Within r2SCAN meta-GGA, BaAgTiSbO₆ [F-43m, #216] is found to have a compression modulus of 183 GPa. CdGe₆Te₇ [R3m, #160] was studied in Boltzmann equation in r2SCAN+rVV10, where its Wigner coherence term as a fraction of the total lattice thermal conductivity at 300 K (r2SCAN, Boltzmann transport) equals 20.00 %, its κph anisotropy ratio (max/min, 300 K, r2SCAN-BTE) equals 2.68, its worst-direction phonon thermal conductivity kph at 300 K (Boltzmann transport, r2SCAN) equals 0.63 W/m·K, its ⟨Γ/ω⟩ (phonon BTE, r2SCAN, 300 K) equals 2.70 % and its average lattice thermal conductivity at 300 K from the Boltzmann transport equation with r2SCAN equals 1.34 W/m·K. The (101) face of potassium tantalum nitride (KTaN₂) [I-42d, #122] was studied in r2SCAN meta-GGA, where its surface energy σ equals 1.61 J/m². Within r2SCAN+rVV10, LaY₃Rh₃PtSbTe₃ [R3m, #160] is found to have a magnetic moment of 0.00 μB/atom. calcium gallium nitride (CaGa₃N₃) [R3m, #160] was studied in r2SCAN meta-GGA, where its compression modulus equals 147 GPa. LiSrPbReO₆ [R3, #146] was studied in r2SCAN meta-GGA, where its formation energy per atom equals -2.13 eV/atom. tantalum tungsten nitride (TaWN₂) [P-6m2, #187] was studied in DFT (PBEsol), where its shear modulus equals 211 GPa and its E equals 536 GPa. Within r2SCAN+rVV10, Ge₃P₇Se₃ [P2₁, #4] is found to have a volume per atom of 22.0 Å3/atom. copper manganese sulfide (Cu₁₀Mn₃S₈) [Cc, #9] was studied in r2SCAN meta-GGA, where its formation energy per atom equals -0.46 eV/atom. The (112) face of rhodium iridium oxide (RhIr₃O₈) [Cmmm, #65] was studied in r2SCAN meta-GGA, where its surface energy σ equals 1.94 J/m². TaSb3O8 [P-1] was studied in r2SCAN+rVV10, where its formation energy per atom equals -2.02 eV/atom. Within r2SCAN+U, CuFeO2 [Pna21] is found to have a shear modulus of 27 GPa and an E of 75 GPa. The (101) face of tungsten technetium silicide (WTc₄Si₃) [I4/mcm, #140] was studied in r2SCAN meta-GGA, where its work function φ equals 4.84 eV. Within HSE06 hybrid DFT, karrooite (MgTi₂O₅) (wavelength: 193) is found to have a 193 nm refractive index calculated with the HSE06 hybrid functional of 2.29 and a Δn at 193 nm (HSE06 bands) of 0.106. intermetallic Zr₅Mo [C2/m, #12] was studied in r2SCAN meta-GGA, where its density ρ equals 7.04 g/cm3, its E_compound − E_competing phases equals 60 meV atom⁻¹, its cohesive energy per atom equals 5.65 eV/atom and its total density of states (TDOS) at EF equals 1.06 per eV per atom. ordered PtSe₀.₅S₀.₅ [P-4m2, #115] was studied in HSE06 hybrid DFT, where its volume per atom equals 20.1 Å3/atom. Within r2SCANh, ordered SrHf₀.₅Zr₀.₅SeS₂ [P2₁/m, #11] is found to have a theoretical lowest direct bandgap of 1.24 eV and a density ρ of 5.03 g/cm3. Within HSE06 hybrid DFT, In₇Sb₃Te₆ [F222, #22] is found to have a magnetic moment of 0.00 μB/atom. Within r2SCAN+rVV10, PtSiS₃ [C2/m, #12] is found to have a theoretical band gap of 1.79 eV. Mg₇TiNbO₆N₃ [P3m1, #156] was studied in r2SCAN, from the optical spectrum, where its Drude plasma frequency equals 2.44 eV. mercury vanadium oxide (Hg₃V₂O₆) [C2/m, #12] was studied in r2SCAN meta-GGA, where its volume per atom equals 18.2 Å3/atom. scandium hafnium tantalum nitride (Sc₈Hf₃TaN₁₂) [C2, #5] was studied in r2SCAN meta-GGA, where its formation energy per atom equals -2.10 eV/atom. RbNaMgSb [P4/nmm] was studied in r2SCAN meta-GGA, where its volume per atom equals 36.4 Å3/atom. TmOBr [P4/nmm, #129] was studied in r2SCAN+D4, where its formation energy per atom equals -3.31 eV/atom.